Simulation summary

crystal, symmetry, method, density [g/cm³], states at Fermi level [per eV per atom]
FePd₂Se₂ (iron palladium selenide), Ibam, DFT (PBEsol), 9.24, 0.30